Simulation summary

Task: estimate the PBE result for YSc2AlN4(11-20) surface (space group R3m, rhombohedral) (thickness t = 6.4 Å).
Answer: E_surf 1.93 J/m²

Task: estimate the PBEsol result for Si at the P position (SiP) in Na3AlP2 (space group C2/c, monoclinic) (substituted fraction x = 1/8).
Answer: total spin magnetic moment of the cell 1 μ_B and largest single-site spin moment (m_max) 0.165 μ_B

Q: What does PBEsol give for PtCuAl4 (space group I422, tetragonal) (remark: doubtful: the k-mesh, or the interpolation on it, may be too coarse)?
A: The DOS near EF (about ±0.2 eV) is 0.398 states/eV per atom.

Q: What does PBE give for a (100) film of VO2 (about 9 Å thick)?
A: The DOS near EF (about ±0.2 eV) is 0.406 states/eV per atom, the spin polarisation in the vicinity of the Fermi level is 97.89 % and the largest single-site spin moment (m_max) is 1.375 μ_B.

Task: estimate the PBEsol result for WMo2 (space group I4/mmm, tetragonal).
Answer: DOS near EF (about ±0.4 eV) 0.591 states/eV per atom

Task: estimate the PBE result for LiSbTiSnO6 (space group R3, rhombohedral).
Answer: ΔHf -1.97 eV atom⁻¹

Q: What does LDA+U give for BaSrTiSnO6 (space group Pmmm, orthorhombic) (remark: doubtful: the cell and its end members may not have kept one structure)?
A: The ΔE_mix vs. P4/mmm Ba2TiSnO6 and P4/mmm Sr2TiSnO6 is 2.383 meV atom⁻¹.

Q: What does PET-OMat-S (machine-learned potential) give for InGaAl2Sb4 (space group Pm, monoclinic)?
A: The Voigt–Reuss–Hill shear modulus is 24.22 GPa, the polycrystalline Young's modulus (Hill) is 61.46 GPa, the Poisson's ratio νH in the Hill approximation is 0.269, the theoretical Vickers hardness (Hv, empirical model) is 3.657 GPa, the polycrystalline longitudinal sound velocity is 4.014 km s⁻¹ and the speed of sound (shear waves, polycrystal) is 2.258 km s⁻¹.